DFT results

HSE06 on r2SCAN geometries gives an O atom (bonded to 1 In, 1 Ga and 1 Zn; 3.86 Å from the defect) at interstitial H (charge -1; as a hydroxyl; nearest metals Ga at 2.3 Å, Zn at 2.4 Å, In at 2.6 Å, Zn at 2.9 Å and In at 3.0 Å) in amorphous InGaZnO4 of low density (4.75 g/cm³) (remark: such values missed their lab check; a learned potential made the glass; metals trap two of the electrons, and in HSE06 such forms are almost never as stable as charge +1) a ¹⁷O NMR quadrupolar coupling parameter C_Q of 4.94 MHz.
LAK on r2SCAN geometries gives an O atom (bonded to 1 Ga and 2 Zn; to 1 In, 1 Ga and 1 Zn without the defect; 3.96 Å from the defect) at an O vacancy (charge +2; the missing O was bonded to 1 In, 1 Ga and 2 Zn; nearest metals Ga at 1.9 Å, In at 2.4 Å, Zn at 2.4 Å, Zn at 2.9 Å and Zn at 3.0 Å) in amorphous In-Ga-Zn oxide (In:Ga:Zn = 3:1:2) (remark: such values missed their lab check; a learned potential made the glass; includes a lasting rearrangement of the glass) a ¹⁷O NMR quadrupolar coupling parameter C_Q of 3.27 MHz.
r²SCAN gives an O atom (bonded to 3 In and 1 Zn; 2.96 Å from the defect) at interstitial H (charge -1; as a hydroxyl; nearest metals Zn at 2.4 Å, In at 2.5 Å, In at 2.6 Å, In at 2.9 Å and In at 3.1 Å) in amorphous 5:1:3 indium-gallium-zinc oxide (remark: such values missed their lab check; a learned potential made the glass; it may ionize in a larger cell; metals trap two of the electrons, and in HSE06 such forms are almost never as stable as charge +1; includes a lasting rearrangement of the glass) a ¹⁷O NMR quadrupolar coupling parameter C_Q of -1.64 MHz and an asymmetry parameter η of the electric field gradient tensor of 0.26.
LAK on r2SCAN geometries gives an O atom (bonded to 2 Ga and 1 Zn at 1.87 to 2.05 Å) in amorphous In-Ga-Zn oxide (In:Ga:Zn = 2:1:1) (defect-free, quenched sample 4) (remark: such values missed their lab check; a learned potential made the glass) a ¹⁷O NMR quadrupolar coupling parameter C_Q of 4.36 MHz.
r²SCAN predicts that an O atom (bonded to 1 In and 2 Ga at 1.81 to 2.13 Å) (the lower in coupling of 2 such) in amorphous indium gallium oxide with an atomic In:Ga ratio of 1:2 (defect-free, quenched sample 1) (remark: such values missed their lab check; a learned potential made the glass) has a ¹⁷O NMR quadrupolar coupling parameter C_Q of 4.48 MHz and an asymmetry parameter η of the electric field gradient tensor of 0.32.
r²SCAN predicts that an O atom (bonded to 1 In and 3 Zn; 3.11 Å from the defect) at interstitial H (charge -1; as H on metal; nearest metals Zn at 1.6 Å, Zn at 1.7 Å, In at 2.7 Å, Zn at 2.7 Å and In at 2.8 Å) in amorphous indium zinc oxide with an atomic In:Zn ratio of 1:3 (remark: such values missed their lab check; a learned potential made the glass; usually not the lowest form at this charge; the sign means little, as η is near 1) has a ¹⁷O NMR quadrupolar coupling parameter C_Q of 3.00 MHz and an asymmetry parameter η of the electric field gradient tensor of 0.95.
HSE06 on r2SCAN geometries gives an O atom (bonded to 2 Ga and 1 Zn; 2.99 Å from the defect) at an O vacancy holding one H (charge -1; as H on metal; the missing O was bonded to 2 In and 2 Zn; nearest metals Zn at 2.0 Å, In at 2.3 Å, In at 2.4 Å, Ga at 2.5 Å and Zn at 2.6 Å) in amorphous 3:1:1 indium-gallium-zinc oxide (remark: such values missed their lab check; a learned potential made the glass; it may ionize in a larger cell; metals trap two of the electrons, and in HSE06 such forms are almost never as stable as charge +1) a ¹⁷O NMR quadrupolar coupling parameter C_Q of 5.87 MHz.
LAK on r2SCAN geometries gives an O atom (bonded to 1 Ga and 3 Zn; 3.01 Å from the defect) at interstitial H (charge -1; as H on metal; nearest metals Ga at 1.6 Å, Zn at 2.4 Å, Ga at 3.0 Å, Ga at 3.2 Å and Zn at 3.3 Å) in amorphous gallium zinc oxide with an atomic Ga:Zn ratio of 1:1 (remark: such values missed their lab check; a learned potential made the glass; usually not the lowest form at this charge) a ¹⁷O NMR quadrupolar coupling parameter C_Q of 3.04 MHz.
HSE06 on r2SCAN geometries predicts that an O atom (bonded to 1 In, 1 Ga and 1 Zn; 3.12 Å from the defect) at an O vacancy (charge 0; the missing O was bonded to 1 In, 1 Ga and 1 Zn; nearest metals Zn at 1.5 Å, Ga at 1.6 Å, In at 2.5 Å, Ga at 3.1 Å and Ga at 3.1 Å) in amorphous 1:3:2 indium-gallium-zinc oxide (remark: such values missed their lab check; a learned potential made the glass) has a ¹⁷O NMR quadrupolar coupling parameter C_Q of 5.04 MHz.
r²SCAN predicts that an O atom (bonded to 2 Ga and 1 Zn; to 2 Ga and 2 Zn without the defect; 2.53 Å from the defect) at an O vacancy holding two H (charge 0; as two H on metals; the missing O was bonded to 1 In, 1 Ga and 2 Zn; nearest metals Ga at 1.8 Å, Zn at 1.8 Å, Zn at 2.5 Å, In at 2.9 Å and Zn at 3.5 Å) in amorphous In-Ga-Zn oxide (In:Ga:Zn = 1:3:6) (remark: such values missed their lab check; a learned potential made the glass; includes a lasting rearrangement of the glass) has a ¹⁷O NMR quadrupolar coupling parameter C_Q of 4.58 MHz and an asymmetry parameter η of the electric field gradient tensor of 0.70.
LAK on r2SCAN geometries gives an O atom (bonded to 3 Ga; 3.62 Å from the defect) at an O vacancy (charge 0; the missing O was bonded to 3 Ga; nearest metals Ga at 1.6 Å, Ga at 1.6 Å, Ga at 3.0 Å, Ga at 3.1 Å and Ga at 3.8 Å) in amorphous Ga2O3 (remark: such values missed their lab check; a learned potential made the glass) a ¹⁷O NMR quadrupolar coupling parameter C_Q of 3.81 MHz.
LAK on r2SCAN geometries predicts that an O atom (bonded to 4 Zn at 1.96 to 2.08 Å) in amorphous indium zinc oxide with an atomic In:Zn ratio of 1:5 (defect-free, quenched sample 2) (remark: such values missed their lab check; a learned potential made the glass; the sign means little, as η is near 1) has a ¹⁷O NMR quadrupolar coupling parameter C_Q of 2.06 MHz.